Calculated properties

1. tetragonal CuAgCd (I4mm, tetragonal): r2SCAN crystal density 9.683 g/cm^3, mean NN distance 2.691 angstrom, lattice parameter a 3.171 angstrom, length of lattice vector c 9.681 angstrom, average distance from the Cd site to its 12 nearest neighbors 2.918 angstrom
2. trigonal Ga2Au2LaSr (P-3m1, trigonal): MACE-MPA-0 (machine-learned potential) lowest optical-branch frequency at the BZ center (negative for an imaginary mode) 54.11 cm⁻¹
3. tetragonal tantalum phosphide (I41md, tetragonal), (001) in-plane biaxial strain of -0.8%: MACE-MPA-0 (machine-learned potential) cell volume per atom 15.4 Å3/atom
4. NaSbSe3 (C2/m), on the lattice of NaPSe3: HSE06 mean NN distance 2.557 angstrom, average distance from the Sb site to its 4 nearest neighbors 2.505 angstrom